We ran r²SCAN with HSE06 band edges on N vacancy in SrTiN2 (P4/nmm) (site 2a at 0.75 0.25 0) and found that its PL band width W(300 K) for hole capture by the +1 state is 0.39 eV.
We ran r²SCAN on the vacancy-C pair (Va_{Ga}–C_{Ga}) in α-GaN and found that its (2+/+) CTL above the VBM is -0.12 eV, its (+/0) CTL above the VBM is 0.39 eV, its (0/−) CTL above the VBM is 1.06 eV and its (−/2−) CTL above the VBM is 1.50 eV.
We ran r²SCAN with HSE06 band edges on F on O's site in LaY7O12 (C2/c) (site 8f at 0.13 0.36 0.03, in the growth that favours it most) (remark: further charges may be stable) and found that its charge-state +1 formation energy (EF at the VB maximum) is -3.83 eV and its charge-state -1 formation energy (EF at the VB maximum) is 6.47 eV.
When a Zn dopant on a Sc site in Sc4C3 (I-43d, #220) is calculated with HSE06, the (0/−) CTL above the VBM is 0.00 eV and the (0/−) CTL below the CBM is 1.01 eV.